{"formula": "monoclinic Ga2O3", "case": "Be_Ga–V_O, charge 0, spin 1/2, on the Ga site with 4 O at a mean 1.84 Å and the O site with 3 Ga at a mean 1.91 Å, about Cs symmetry, nucleus: O with 4 Ga at 1.87 to 2.11 Å, 2.01 Å from the atom with the most spin, mean of 2 alike", "xc": "HSE06 hybrid DFT", "remark": "this charge is never the stable one", "net p spin on the atom (in its PAW sphere) [electrons]": 0.022}
{"formula": "ligand-release step Mo((CH3)3CN)2(N(CH3)2)2_ads → Mo((CH3)3CN)2(N(CH3)2)_ads + N(CH3)2_ads on O-precovered Mo(321) (7.8 O per nm²)", "case": "1.67 nm² of surface per periodic cell", "xc": "harmonic transition-state theory on r2SCAN+rVV10//rev-vdW-DF2", "remark": "the same calculation in rev-vdW-DF2 missed its lab check on clean surfaces' barriers; the layer rearranges into a higher form than its reference, and a lower one may exist; may be too fast, as any rise to the separated fragments isn't counted", "log10 of the reaction probability per collision from the gas (300 °C, if the layer doesn't block it)": 0.0}
{"formula": "baddeleyite (ZrO2)", "case": "Ga_Zr–Hf_Zr, charge 0, spin 1/2, about C1 symmetry, nucleus: O with 3 Zr at 2.05 to 2.21 Å, 2.72 Å from the atom with the most spin", "xc": "HSE06 hybrid DFT", "remark": "a lower, rearranged state exists", "principal ¹⁷O hyperfine value (smallest in size) [MHz]": -1.76, "principal ¹⁷O hyperfine value (middle in size) [MHz]": -2.13, "principal ¹⁷O hyperfine value (largest in size) [MHz]": -27.2, "core-polarization part of the isotropic ¹⁷O hyperfine coupling [MHz]": 7.01}
{"formula": "Si3N4 on the polar faces of Al0.25Ga0.75N", "case": "N atom (bonded to 2 Si at 1.74 to 1.75 Å and 1 Al at 1.90 Å; 0.0 Å from the defect's centre; 1.1 Å into the amorphous Si3N4 from the interface at the metal face (0001) of Al0.25Ga0.75N) at an N dangling bond (backed by two Si and one Al) (charge -1; 1.1 Å into the amorphous Si3N4 from the interface at the metal face (0001) of Al0.25Ga0.75N) in a stack", "xc": "HSE06 ΔSCF", "remark": "atoms' shifts narrowly missed their lab check; one small model of the interface; includes this model's interface dipole", "core-level N 1s binding-energy shift (relative to the mean line inside the Al0.25Ga0.75N without the defect) [eV]": -1.12}
{"formula": "isolated F adatom on Rh(100)", "xc": "RPBE", "remark": "the same calculation in r2SCAN+rVV10 missed its lab check on barriers", "hopping diffusion barrier in the easiest direction [eV]": 0.182}
{"formula": "hydroxyl-terminated hexagonal La2O3(0001) with a surface OH density of 10.0 nm⁻²", "case": "C atom (in CHO2; bonded to H and 2 O) of the adsorbed product of the step OH* + HCOOH → O2CH* + H2O, adsorbate coverage of 0.83 per nm²", "xc": "r2SCAN on r2SCAN+rVV10 geometries", "remark": "one of several forms of this termination; the surface is metastable, as it has a lower form; the product may have lower forms; a little less sure, as it converged slowly", "Bader charge of C (with the core hole, counting its charge) [e]": 0.47, "adsorbate's gain of Bader electrons with the core hole (which overstates the charge transfer)": 0.24}
{"formula": "LaF3 (0001)", "case": "ligand transfer F* + SiI4 → I* + SiFI3, which hands I to a top La atom (originally bonded to 9 F), simulation cell with a 1.33 nm² cross-section parallel to the surface", "xc": "r2SCAN+rVV10", "zero-point correction to the adsorption energy before reaction [eV]": 0.01}
{"formula": "gaseous Mg(NMe2)2", "case": "name: bis(dimethylamido)magnesium", "xc": "CCSD(T)//ωB97X-D3(BJ)", "remark": "not checked against measurements", "vertical ionization energy [eV]": 7.55, "adiabatic ionization energy [eV]": 7.29, "adiabatic electron affinity [eV]": 0.49, "anion vertical detachment energy [eV]": 1.08}
{"formula": "the gas-phase dissociative ionization e⁻ + MgCp2(OH2) → MgCp(OH2)⁺ + Cp + 2 e⁻", "xc": "PBE0-D3(BJ)//ωB97X-D3(BJ)", "remark": "not checked against measurements", "thermochemical threshold energy at 0 K [eV]": 8.29}
{"formula": "InP", "case": "P_In–P_In, in the q = 0 charge state", "xc": "r2SCAN meta-GGA", "remark": "such values missed their lab check, which had only other elements; one k-point can split like atoms by about 0.3 eV", "initial-state In 3d binding-energy shift from the perfect crystal (one atom 3.4 Å from the defect's centre, the lower in value of 2 sorts there) [eV]": 0.14, "initial-state In 3d binding-energy shift from the perfect crystal (one atom 3.4 Å from the defect's centre, the higher in value of 2 sorts there) [eV]": 0.46, "initial-state P 2p binding-energy shift from the perfect crystal (one atom 3.6 Å from the defect's centre) [eV]": 0.75, "initial-state P 2p binding-energy shift from the perfect crystal (one atom 3.7 Å from the defect's centre) [eV]": 0.38, "initial-state P 2p binding-energy shift from the perfect crystal (one atom 4.0 Å from the defect's centre) [eV]": 0.61, "initial-state In 3d binding-energy shift from the perfect crystal (one atom 4.1 Å from the defect's centre) [eV]": -0.08}
{"formula": "the reaction SiH3N(CH3)2* → N(CH3)2* + SiH3* on Si-terminated CoSi2(111) precovered with 5.4 Co per nm²", "case": "1.12 nm² cell", "xc": "r2SCAN+rVV10//rev-vdW-DF2", "remark": "the same calculation in rev-vdW-DF2 missed its lab check on clean surfaces' barriers; may include the slab's own magnetism; it binds differently on the clean surface; the clean surface's value is doubtful", "energy of the transition state less that on the clean surface, both relative to the gas [eV]": -1.15}
{"formula": "F-covered Au(100) at a coverage of 5.9 F atoms/nm², starting from the clean surface", "case": "removal of one surface atom as AuF3(g), simulation cell with a 1.34 nm² cross-section parallel to the surface", "xc": "rev-vdW-DF2//r2SCAN+rVV10", "remark": "not checked against measurements; an upper bound", "removal energy (at the easiest site found, with any ligands taken from the surface) [eV]": 3.60}
{"formula": "amorphous In-Ga oxide (In:Ga = 1:1)", "case": "O atom (bonded to 1 In and 3 Ga at 1.94 to 2.18 Å), defect-free, quenched sample 6", "xc": "r2SCAN meta-GGA", "remark": "such values missed their lab check; a learned potential made the glass", "quadrupole coupling C_Q of ¹⁷O [MHz]": 2.19, "field-gradient asymmetry η": 0.28}
{"formula": "dissociation of adsorbed CH3CH(CH3)OH into adsorbed CH3CH(CH2)OH and H on Cl-precovered Ru(0001) (5.9 Cl atoms per nm²)", "case": "1.02 nm² of surface per periodic cell", "xc": "rev-vdW-DF2", "remark": "this method missed its lab check on clean surfaces' barriers; any barrier to entering the layer is left out", "energy of the transition state relative to the gas-phase reactant [eV]": -0.24}
{"formula": "alpha-quartz SiO2", "sg": "P3221", "case": "P on Si's site next to S on O's site, charge 0, spin 1/2, about C1 symmetry, nucleus: P with 3 O at 1.59 to 1.63 Å and 1 S at 2.23 Å, part of the defect and with the most spin", "xc": "r2SCAN on HSE06 geometries", "remark": "this charge is never the stable one", "net spin on the atom (in its Voronoi cell) [electrons]": 0.407}
{"formula": "reaction of Si(NHSiH3)2(OH)-NHSiH3 (cluster model of silicon nitride) with H2O2 in water that cleaves the Si-N bond of the cluster while leaving the O-O bond of H2O2 intact", "case": "microsolvated by 3 extra waters, 1 mol/L etchant, associative route", "xc": "r2SCAN-D4/SMD//B3LYP-D4", "remark": "this method missed its lab check; the change with temperature is unreliable; ωB97M-V's Si-N barriers are far below those from measured etch rates", "log10 of the Eyring rate per bond in s⁻¹ (80 °C, 1 mol/L of etchant)": -1.2}
{"formula": "amorphous In-Zn-O with In:Zn = 1:3", "case": "O atom (bonded to 1 In and 3 Zn; 3.51 Å from the defect) at interstitial H (charge +1; as a hydroxyl; nearest metals Zn at 2.4 Å, Zn at 2.4 Å, Zn at 2.6 Å, Zn at 2.6 Å and In at 2.6 Å)", "xc": "HSE06 on r2SCAN geometries", "remark": "such values missed their lab check; a learned potential made the glass", "quadrupole coupling C_Q of ¹⁷O [MHz]": 2.31}
{"formula": "defect complex of C_O and H near the interface of amorphous SiO2 on amorphous InGaZnO4", "case": "distance from interface 1 into the amorphous InGaZnO4: 4.0 Å", "xc": "TASK", "remark": "one site in one model; one charge is only metastable; the passivant doesn't stay bonded at the defect; includes a wider rearrangement of the stack; an unsure charge correction; its depth differs with its charge; the same calculation in HSE06 missed its lab check", "transition level above valence band of amorphous InGaZnO4 (+5/+4) [eV]": 4.76}
{"formula": "amorphous indium gallium zinc oxide with an atomic ratio of In:Ga:Zn = 4:1:1", "case": "O atom (bonded to 4 In; 2.74 Å from the defect) at an O vacancy with one H 3.5 Å away (charge -1; as H on metal; the missing O was bonded to 2 In and 1 Ga; the metals nearest to the vacant site are In at 1.7 Å, In at 1.8 Å, In at 2.1 Å, In at 3.0 Å and In at 3.6 Å)", "xc": "HSE06 on r2SCAN geometries", "remark": "such values missed their lab check; a learned potential made the glass; it may ionize in a larger cell; metals trap two of the electrons, and in HSE06 such forms are almost never as stable as charge +1", "quadrupole coupling C_Q of ¹⁷O [MHz]": 3.37}
{"formula": "CdTe:P (F-43m, N_P = 4.5×10²⁰ cm⁻³, 3.12% of Te sites)", "case": "without spin-orbit coupling, r2SCAN+rVV10 cell size and shape kept as before doping, periodically spaced neutral dopants", "xc": "HSE06 on r2SCAN geometries", "remark": "not checked against measurements", "shift of the valence band edge on doping (aligned at the host's cores) [eV]": 0.065, "spectral weight kept by the valence band edge [%]": 97, "share of the valence band edge on P [%]": 3.7, "shift of the conduction band edge on doping (aligned at the host's cores) [eV]": 0.019, "spectral weight kept by the conduction band edge [%]": 100, "share of the conduction band edge on P [%]": 1.7}
{"formula": "hexagonal Os", "sg": "P63/mmc", "case": "vacancy-assisted antimony migration, replacing osmium, with an osmium-site vacancy as its partner", "xc": "PBEsol on r2SCAN geometries", "remark": "not checked against measurements", "migration barrier (within the (001) plane) [eV]": 3.54, "upper bound on the migration barrier (in all three dimensions) [eV]": 3.69, "top of the highest hop in which the guest moves (above the lowest guest-vacancy pair) [eV]": 1.03, "solute-vacancy binding energy (positive if they attract) [eV]": 1.00}
{"formula": "trigonal Ni2Al3", "sg": "P-3m1", "case": "off-center substitutional F at the Al site, Al 2d site", "xc": "RPBE", "remark": "not checked against measurements; a lower pair with a displaced host atom isn't counted; only metastable, as the same atoms are lower as a pair", "formation energy relative to that of F's most stable site (extreme Ni-rich limit, where a native defect costs no energy) [eV]": 1.89}
{"formula": "amorphous In-Zn-O with In:Zn = 1:2", "case": "H atom (of a hydroxyl; nearest O at 0.995 and 1.67 Å; its O has Zn at 2.09 Å (which has 5 O), In at 2.15 Å (5 O), In at 2.16 Å (5 O)) at interstitial H (charge -1; as a hydroxyl; nearest metals Zn at 2.2 Å, Zn at 2.5 Å, Zn at 2.6 Å, In at 2.8 Å and In at 2.9 Å)", "xc": "r2SCAN meta-GGA", "remark": "such values missed their lab check, which had only other elements; a learned potential made the glass; it may ionize in a larger cell; metals trap two of the electrons, and in HSE06 such forms are almost never as stable as charge +1", "quadrupole coupling C_Q of ²H [MHz]": 0.201, "field-gradient asymmetry η": 0.07}
{"formula": "GaAs", "case": "Se_As–H_i, spin magnetic moments of 0 and 1 μB in charge states +2 and +1, respectively, metastable in charge state +1", "xc": "HSE06 hybrid DFT", "remark": "one charge is never the lowest (negative U); the pair isn't bound at some charges; such energies were too low in their lab check", "vertical emission energy if radiative (electron capture at charge +2) [eV]": 0.08, "vertical photoionization energy (electron release from charge +1) [eV]": 0.76, "vertical emission energy if radiative (hole capture at charge +1) [eV]": 0.59, "vertical photoionization energy (hole release from charge +2) [eV]": 1.27}
{"formula": "amorphous In-Ga-Zn oxide (In:Ga:Zn = 2:1:1)", "case": "O atom (bonded to 4 In at 2.14 to 2.38 Å), defect-free, quenched sample 8", "xc": "r2SCAN meta-GGA", "remark": "such values missed their lab check; a learned potential made the glass", "quadrupole coupling C_Q of ¹⁷O [MHz]": 2.85, "field-gradient asymmetry η": 0.74}
{"formula": "amorphous Ga-Zn-O with Ga:Zn = 1:2", "case": "O atom (bonded to 2 Ga and 2 Zn; 3.92 Å from the defect) at an O vacancy holding one H (charge -1; as H on metal; the missing O was bonded to 4 Zn; nearest metals Zn at 1.7 Å, Zn at 2.0 Å, Zn at 2.3 Å, Zn at 2.7 Å and Zn at 3.3 Å)", "xc": "r2SCAN meta-GGA", "remark": "not checked against measurements; a learned potential made the glass; it may ionize in a larger cell; metals trap two of the electrons, and in HSE06 such forms are almost never as stable as charge +1; includes a lasting rearrangement of the glass; without the cell's charged background, about 0.2 eV higher per unit of positive charge; with the core hole its sign may differ", "initial-state O 1s binding-energy shift (relative to its element's mean in the defect-free film) [eV]": 0.15, "initial-state O 1s binding-energy shift (relative to the same atom without the defect) [eV]": -0.05}
{"formula": "cubic BN (F-43m) with Si/(Si+B) = 6.25% (5.3×10²¹ cm⁻³)", "case": "non-SOC calculation, ordered array of neutral impurities, host at its undoped r2SCAN lattice constants", "xc": "TASK on r2SCAN geometries", "remark": "the same calculation in HSE06 missed its lab check", "calculated change in the band gap on doping (between the host-like band edges) [eV]": -0.385}
{"formula": "GaN", "case": "Ca_Ga–V_Ga, N↑ − N↓ equivalent to 2 μB at q = +2 and 1 μB at q = +1", "xc": "DD-r2SCAN", "remark": "the same atoms are lower as another defect; such values missed their lab check", "relaxation energy (charge +2, from the geometry of charge +1) [eV]": 0.71, "Huang Rhys factor (charge +2, from the geometry of charge +1)": 19, "effective phonon energy (charge +2, along the +2/+1 configuration coordinate) [meV]": 32, "relaxation energy (charge +1, from the geometry of charge +2) [eV]": 0.68, "Huang Rhys factor (charge +1, from the geometry of charge +2)": 18, "effective phonon energy (charge +1, along the +2/+1 configuration coordinate) [meV]": 32}
{"formula": "HI on the methylcyclopentadienyl-modified Ir(111) slab (initial MeCp surface density 1.9 per nm²)", "case": "1.61 nm² of surface per periodic cell", "xc": "RPBE//rev-vdW-DF2", "remark": "the same calculation in rev-vdW-DF2 missed its lab check on clean surfaces; an adsorbed state may be short-lived; the clean surface was searched harder than the layer; the clean surface's cell may differ in width", "change in adsorption energy from the clean surface (positive if weaker) [eV]": 0.45}
{"formula": "trigonal LiNbO3", "case": "point defect Hf_Nb, chemical potentials referenced to the elemental phases", "xc": "HSE06 hybrid DFT", "remark": "a hybrid suits this metal reservoir poorly; not checked against measurements", "formation energy with Fermi level at valence band top (charge +1) [eV]": -0.76}
{"formula": "interstitial-type O defect near the boundary of non-crystalline HfO2 on non-crystalline Al2O3", "case": "host a-Al2O3, depth from interface 2: 5.1 Å, bonded neighbors: 2 O at q = +2, 3 Al at q = -2", "xc": "HSE06 hybrid DFT", "remark": "one site in one model; the glass itself may hold the carrier; the defect moves or rebonds away from this site; its depth differs with its charge; this method missed its lab check; includes rebonding", "mass-weighted displacement ΔQ between the charge states (+2/0) [amu^½ Å]": 19.1}
{"formula": "rhombohedral Bi2Se3", "sg": "R-3m", "case": "point defect Fe_Bi", "xc": "r2SCAN+rVV10 with HSE06 band edges", "remark": "this method missed its lab check on levels", "zero phonon line (hole capture at charge -1) [eV]": 0.61, "relaxation energy (hole capture at charge -1) [eV]": 0.16, "mean phonon energy (hole capture at charge -1) [meV]": 18, "lower bound on the Huang Rhys factor (hole capture at charge -1)": 8.9, "classical barrier to nonradiative capture (hole capture at charge -1) [eV]": 0.32, "emission width at 300 K (hole capture at charge -1) [eV]": 0.22}